Calculated properties

| compound | case | functional | remark | result |
|---|---|---|---|---|
| regular Zn–O bond near the interface between amorphous InGaZn4O7 and amorphous HfO2 on top of it | 0.2 Å into the amorphous HfO2 from interface 1, total charge 0, reaction: Zn-O + H2 → Zn-H + H-O | r²SCAN | one path at one site in one model; an end point may not be fully relaxed; the reactants have a lower arrangement; not checked against measurements | E_a,fwd 0.19 eV; reaction energy, ΔE -0.79 eV |
| regular Hf–O bond near the interface between amorphous SiO2 and amorphous HfO2 on top of it | 2.1 Å into the amorphous HfO2 from interface 1, total charge 0, reaction: among the atoms of Hf-O + H2O, a step that breaks Hf-O, Hf-O, Hf-O and O-H and forms Hf-O, Hf-O, Hf-O, Hf-O, Hf-O and O-H | RPBE | one path at one site in one model; a more direct path may be much lower; not checked against measurements | E_a,fwd 2.00 eV; reverse activation energy 0.42 eV |
| Si dangling bond with three Si back-bonds in the near-interface region of Si(001) covered by HfO2 | 0.6 Å into the Si from interface 1, the upper (001) face of Si against HfO2, total charge +1, reaction: among the atoms of Si-H + H on an anion, a step that breaks Si-H and O-H and forms Si-H and O-H | HISS | one path at one site in one model; a more direct path may be much lower; the reactants have a lower arrangement; the same calculation in HSE06 missed its lab check | E_a,fwd 1.55 eV |
| V_O near the a-Al2O3/a-InGaZn4O7 interface | 0.4 Å into the amorphous Al2O3 from interface 2, total charge +1, reaction: H in the O vacancy → the vacancy + H on a nearby anion | HISS | one path at one site in one model; not checked against measurements | E_a,fwd 1.41 eV; reverse activation energy 0.79 eV; reaction energy, ΔE 0.62 eV |
| V_O near the a-Al2O3/a-In3GaZn2O8 interface | 0.4 Å into the amorphous Al2O3 from interface 1, total charge +2, reaction: H in the O vacancy + H on a nearby anion → the vacancy + H2 | HSE | one path at one site in one model; may include a change elsewhere in the stack; not checked against measurements | E_a,fwd 1.14 eV; reverse activation energy 1.25 eV; reaction energy, ΔE -0.11 eV |
| normal Si-Si bond near the interface between SiO2 and Si0.75Ge0.25(001) strained to the Si lattice constant | 1.6 Å into the Si0.75Ge0.25 from interface 1, total charge 0, reaction: Si-Si + NH3 → Si-NH2 + H-Si | r²SCAN+rVV10 | one path at one site in one model; the start differs between HSE06 and r2SCAN; not checked against measurements | E_a,fwd 2.37 eV; reaction energy, ΔE 0.68 eV |
| S vacancy near the h-BN/monolayer MoS2 interface | 1.5 Å into the monolayer MoS2 from interface 1, total charge 0, reaction: the S vacancy + H2 → 2 H on its cations | HISS | one path at one site in one model; may include a change elsewhere in the stack; a lower spin state wasn't relaxed; not checked against measurements | E_a,fwd 0.10 eV; reverse activation energy 0.93 eV; reaction energy, ΔE -0.83 eV |
| a C dangling bond (backed by three C, a C on a Si site of the top layer) near the interface of SiO2 on the polar faces of 4H-SiC (model 4) | 0.9 Å into the 4H-SiC from interface 1, the Si face, (0001), of 4H-SiC against SiO2, total charge 0, reaction: C-H → bare C + H on a nearby anion | RPBE | one path at one site in one model; the same calculation in HSE06 missed its lab check | E_a,fwd 3.82 eV |
| dangling bond on an N atom bonded to two Si, near Si3N4/polar-GaN interfaces | 2.4 Å into the amorphous Si3N4 from interface 2, the N face, (000-1), of GaN against Si3N4, total charge 0, reaction: N• + H2 → N-H + H | r²SCAN+rVV10 | one path at one site in one model; the released atom ends up bonded, not free; not checked against measurements | E_a,fwd 0.90 eV |
| Ge dangling bond with three Ge back-bonds in the near-interface region of Ge(001) covered by Al2O3 | 0.6 Å into the Ge from interface 2, the lower (001) face of Ge against Al2O3, total charge 0, reaction: Ge• + H2O → Ge-OH + H | HSE | one path at one site in one model; the bonds that change differ from those named; the released atom ends up bonded, not free; not checked against measurements | E_a,fwd 0.03 eV |
| N dangling bond (back-bonded to two Si) near the nitrided SiO2/Si(110) interface | 0.3 Å into the amorphous SiO2 from interface 2, total charge +1, reaction: N-H → bare N + H in a nearby bond | r²SCAN | one path at one site in one model; a carrier stays in the bands, so the reacting atoms have another charge; not checked against measurements | E_a,fwd 3.03 eV; reverse activation energy 0.98 eV; reaction energy, ΔE 2.05 eV |
| a regular Al-O bond near the interface of amorphous Al2O3 on amorphous InGa3Zn2O8 | 0.1 Å into the amorphous InGa3Zn2O8 from interface 1, total charge 0, reaction: among the atoms of Al-O + H2, a step that breaks In-O and H-H and forms In-H, Zn-O and O-H | r²SCAN | one path at one site in one model; a more direct path may be much lower; not checked against measurements | E_a,fwd 0.95 eV; reverse activation energy 0.03 eV |
| regular Si–Si bond near the Si(001)/Si4O5N2 interface | 1.0 Å into the Si from interface 1, total charge 0, reaction: Si-Si + NH3 → Si-NH2 + H-Si | r²SCAN | one path at one site in one model; not checked against measurements | E_a,fwd 2.36 eV; reverse activation energy 1.64 eV; reaction energy, ΔE 0.71 eV |
| a Si dangling bond (backed by three Si) near the interface of HfO2/SiO2 on Si(001) | 0.6 Å into the Si from interface 4, the lower (001) face of Si against SiO2, total charge 0, reaction: Si• + H2 → Si-H + H | RPBE | one path at one site in one model; the released atom ends up bonded, not free; an end point may not be fully relaxed; more than one step, with one saddle converged; the same calculation in HSE06 missed its lab check | E_a,fwd 1.07 eV |
| Si dangling bond back-bonded to three O atoms near the interface of SiO2 on Si0.5Ge0.5(001) strained to Si | 3.6 Å into the amorphous SiO2 from interface 2, total charge 0, reaction: Si• + HCl → Si-Cl + H | HISS | one path at one site in one model; an end point may not be fully relaxed; not checked against measurements | E_a,fwd 0.52 eV; reverse activation energy 0.99 eV; reaction energy, ΔE -0.47 eV |
| Si dangling bond with three Si back-bonds in the near-interface region of Si(001) covered by Al2O3 | 0.9 Å into the Si from interface 1, the upper (001) face of Si against Al2O3, total charge +1, reaction: Si-H + H on an anion → bare Si + H2 | r²SCAN | one path at one site in one model; the same calculation in HSE06 missed its lab check | E_a,fwd 1.81 eV |